Within HSE06, a Ni(Al) center in CuAu-I GaAlAs2 (an ordered alloy) is found to have a nearest-neighbor Ni-As distance (charge state 0) of 2.37 angstrom, a Ni displacement from the ideal lattice site, charge state 0 of 0.07 angstrom, a nearest-neighbor Ni-As distance (charge state -1) of 2.39 angstrom, a Ni displacement from the ideal lattice site, charge state -1 of 0.11 angstrom, a nearest-neighbor Ni-As distance (charge state -2) of 2.37 angstrom and a Ni displacement from the ideal lattice site, charge state -2 of 0.07 angstrom.